Calculated properties

B1-phase ZnO with Sn occupying 2.08% of the cation sites and 2.08% of the cation sites vacant for charge compensation, stress-free, one quasi-random Zn46SnO48 cell / HSE06 on r2SCAN+rVV10 geometries (remark: not checked against measurements) / E_VBM − E_VBM(wurtzite), aligned at the anions -0.25 eV / ΔCBM vs. wurtzite, anion alignment 0.29 eV
gaseous AlClBr, name: bromochloroaluminium / G0W0@ωB97X-D3(BJ)//ωB97X-D3(BJ) (remark: not checked against measurements) / binding energy of occupied level 1 counted down from the HOMO, degenerate levels counted once 8.9 eV / binding energy of occupied level 2 counted down from the HOMO, degenerate levels counted once 11.3 eV / binding energy of occupied level 3 counted down from the HOMO, degenerate levels counted once 12.4 eV / binding energy of occupied level 4 counted down from the HOMO, degenerate levels counted once 12.8 eV / binding energy of occupied level 5 counted down from the HOMO, degenerate levels counted once 13.2 eV / binding energy of occupied level 6 counted down from the HOMO, degenerate levels counted once 14.6 eV
amorphous oxide with a metal composition of In:Ga:Zn = 2:3:1, O atom (bonded to 1 In, 2 Ga and 1 Zn at 1.87 to 2.20 Å), defect-free, quenched sample 8 / r2SCAN with semicore states (remark: such values missed their lab check; a learned potential made the glass) / ¹⁷O quadrupole coupling C_Q (eQV_zz/h) 3.16 MHz
AlN, defect pair of a Be substitutional on Al and a Zn substitutional on Al, charge -1, spin 1/2, about Cs symmetry, nucleus: N with 3 Al at 1.85 to 1.86 Å and 1 Zn at 1.96 Å, 3.32 Å from the atom with the most spin / HSE06 / isotropic part of the nitrogen-14 hyperfine tensor 1.30 MHz / ¹⁴N anisotropic hyperfine constant b (A∥ = a + 2b) 1.95 MHz / ¹⁴N nuclear quadrupole coupling constant 0.83 MHz / η_Q 0.38 / ∫(ρ↑ − ρ↓) dV over the atom's Voronoi cell 0.035 electrons / net s-electron spin within the atom's projector augmented-wave sphere 0.001 electrons
the aqueous cleavage of the Si-Si bond of Si(OH)3-Si(SiH3)2GeH3 (a cluster model of SiGe) by HF2⁻, 3 further explicit waters, etchant at 1 mol/L, associative path / PBE0-D3(BJ)/SMD//B3LYP-D4 (remark: this method missed its lab check) / largest free energy barrier at 25 °C measured from the reactants or any preceding minimum 44.3 kJ/mol / log₁₀(k_TST/s⁻¹) per bond (25 °C, [etchant] = 1 M) 5.0
reaction Me-amd* → CH3NC(CH3)NCH2* + H* on Al-terminated NiAl(100), Me-amd: N,N'-dimethylacetamidinate / optB88-vdW//rev-vdW-DF2 (remark: not checked against measurements) / reaction energy for separately adsorbed reactants and products -0.21 eV
bare TiN(100), ordered monolayer of the thiol C6HF5S (R-SH → RS* + ½ H2, R = pentafluorophenyl), 2.8 molecules per nm², 1 per cell / rev-vdW-DF2 / mean number of adsorbate–substrate bonds 3 per molecule / mean bond length between adsorbate S and surface Ti 2.65 Å / adsorbate–surface F–Ti bond length 2.62 Å
amorphous oxide with a metal composition of In:Ga:Zn = 3:2:1, H atom (neighbours Ga at 1.59 Å (which has 5 O); nearest O at 2.65 and 2.70 Å) at interstitial H (charge -1; as H on metal; nearest metals Ga at 1.6 Å, Ga at 2.9 Å, In at 3.0 Å, Zn at 3.5 Å and Ga at 3.5 Å) / LAK on r2SCAN geometries (remark: such values missed their lab check, which had only other elements; a learned potential made the glass; usually not the lowest form at this charge) / C_Q (e²qQ/h) of ²H 0.070 MHz / asymmetry parameter η of the electric field gradient tensor 0.04
a-InGaZnO₄ at a low density of 5.24 g/cm³, Zn atom (bonded to 3 O; to 4 O without the defect; 1.60 Å from the defect) at an O vacancy with one H 3.1 Å away (charge -1; as H on metal; the missing O was bonded to 1 In, 2 Ga and 1 Zn; the metals nearest to the vacant site are Zn at 1.6 Å, In at 2.0 Å, Ga at 2.3 Å, In at 3.2 Å and Ga at 3.4 Å) / r²SCAN (remark: not checked against measurements; a learned potential made the glass; it may ionize in a larger cell; metals trap two of the electrons, and in HSE06 such forms are almost never as stable as charge +1; without the cell's charged background, about 0.2 eV higher per unit of positive charge; with the core hole its sign may differ) / initial-state chemical shift of the Zn 1s binding energy from its mean in the defect-free film 0.37 eV / initial-state Zn 1s core-level binding energy shift relative to the same atom in the defect-free structure 0.76 eV
uncovered (0001) face of ruthenium, O atom (bonded to C, and to Ru of the surface; one of 3 alike) of intact adsorbed Cr(CO)6, coverage 0.99 per nm² / r2SCAN ΔSCF on r2SCAN+rVV10 geometries (remark: its lab check passed, but had no case like this; at best metastable, as a reacted form is lower) / O 1s core-level binding energy (CLBE, Fermi-level reference, aligned to one measured peak) 530.82 eV
AlCpCl2 adsorbed on Al-terminated Ni2Al3(10-11) / rev-vdW-DF2 / change in zero-point energy upon adsorption -0.02 eV / Bader net charge Q_ads -1.41 e / adsorbate-induced work function change, one adsorbate per 1.21 nm² 0.10 eV / highest unscaled harmonic adsorbate frequency ω_max 3153 cm-1
protonolysis reaction SiH(CH₃)(OCH₃)₂(g) + CH₃OH(g) → SiH(OCH₃)₃(g) + CH₄(g) / PW6B95-D3(BJ)//ωB97X-D3(BJ) / enthalpy change of the reaction at 298 K -116.5 kJ/mol
GaN, Re substitutional on Ga, charge +1, spin 1/2, about Cs symmetry, nucleus: Ga with 4 N at 1.93 to 1.98 Å, 3.28 Å from the atom with the most spin, mean of 2 alike / PBEsol on HSE06 geometries (remark: the isotropic part lacks core polarization) / gallium-69 contact hyperfine constant 69.1 MHz / ⁶⁹Ga anisotropic hyperfine parameter b (A∥ = a + 2b) 3.91 MHz
HfO₂, tetragonal, S.G. P42/nmc, cation sites 6.25% Ba and 12.5% Ta, stress-free, one quasi-random Hf26Ta4Ba2O64 cell / HSE06 on r2SCAN+rVV10 geometries (remark: not checked against measurements; the tetragonal cell is distorted, and is tetragonal only on average) / calculated band gap (counting any defect levels) 4.92 eV
bare Cu(111), C atom (bonded to 2 H and 2 C) of intact adsorbed (3-dimethylaminopropyl)dimethylindium, coverage 1.14 per nm² / r2SCAN on r2SCAN+rVV10 geometries (remark: partly dissociated, with a bond stretched by over 18%; at best metastable, as a reacted form is lower) / Q_Bader of C (ground state) 0.07 e / final-state partial charge on C from Bader analysis, including the charge of the core hole -1.07 e / Bader electrons gained by the adsorbate upon core-hole creation (overestimates the charge transfer) 0.51
Al incorporated in place of trivalent Si (bonded to three C) near the interface between SiO₂ and basal-plane 4H-SiC, 0.8 Å into the 4H-SiC from interface 1, the Si face, (0001), of 4H-SiC against SiO2 / r²SCAN (remark: one site in one model; not checked against measurements) / passivation reaction energy (negative if exothermic) exchanging atoms with fcc Al and Si (Fermi level at mid-gap of 4H-SiC) -0.98 eV